LaPdGeN (space group P4/nmm) by DFT-r2SCAN → formation energy -1.07 eV per atom
CuLi2IrH6 (space group P-3m1) by DFT (LDA) → formation energy -0.44 eV per atom
C4H10N4Se2 (space group P21/c) by DFT (LDA) (remark: doubtful: it includes the strain energy of another functional's geometry) → formation energy -0.28 eV per atom
VPt2Al4 (space group R-3m) by DFT-HSE06 (remark: not the ground state) → formation energy -1.05 eV per atom
Pb3ZnSeTe3 (space group P3m1) by DFT (LDA) → formation energy -0.19 eV per atom
V7InN2 (space group P4/mmm) by DFT-PBEsol → formation energy -0.55 eV per atom
Ge2Te2Se (space group Cmc21) by SevenNet-l3i5 (machine-learned potential) (remark: doubtful: it relaxed to a cell whose proportions differ from the given one's by over 8%) → formation energy -0.12 eV per atom
TiNb2 (space group P63/mmc) by PET-OMat-S (machine-learned potential) → formation energy 0.20 eV per atom
Nb2WReSe8 (space group Pmm2) by DFT-PBEsol (remark: doubtful: it includes the strain energy of another functional's geometry) → formation energy -0.60 eV per atom
NbS2 (space group P63/mmc), started as P63/mmc by optPBE-vdW → formation energy -1.20 eV per atom; vs experiment: NbS2 (phase not stated): formation enthalpy -356 kJ/mol (298.15 K)
MgLuCu2 (space group Amm2) by DFT-r2SCAN → formation energy -0.16 eV per atom
Mn2Ni3Au3 (space group Pmmm) by DFT (LDA) (remark: doubtful: it includes the strain energy of another functional's geometry) → formation energy 0.06 eV per atom